Calculated properties

Within DFT-r2SCAN, the cesium gold lead fluoride Cs2AuPbF6 (Fm-3m, cubic) is found to have a V/N of 20 A^3/atom.